Simulation summary

Within PBEsol, the (001) surface of Mg5Rh6Cu in Immm (6.5 Å film) is found to have a specific surface energy of 1.8 J m⁻². Within PBEsol, the (010) surface of Fe5Ni6Cu in No. 65 (5.3 Å thick layer) is found to have a specific surface energy of 2.8 J m⁻². Within MACE-MPA-0 (machine-learned potential), the (010) surface of NiCu5 in No. 38 (7.5 Å thick layer) is found to have a specific surface energy of 1.6 J m⁻². Within r2SCAN-L, the (010) surface of LaCoAl in C2/m (8.9 Å film) (remark: doubtful: it includes the strain energy of another functional's geometry) is found to have a specific surface energy of 1.3 J m⁻².